Calculated properties

InGaZnO4 with an amorphous structure, O atom (neighbours Ga at 1.87 Å (which has 4 O), Ga at 1.90 Å (4 O), In at 2.13 Å (5 O); 2.42 Å from the defect) at an O vacancy (charge +2; the missing O was bonded to 3 In and 1 Ga; nearest metals In at 2.2 Å, Ga at 2.4 Å, In at 2.4 Å, In at 2.6 Å and Ga at 3.4 Å) by r²SCAN with half a core hole (remark: such values missed their lab check; a learned potential made the glass) -> ΔE_onset (O K-edge XAS, relative to the same atom without the defect) 0.10 eV, ΔE_centroid (O K-edge XAS, relative to the same atom without the defect) -0.38 eV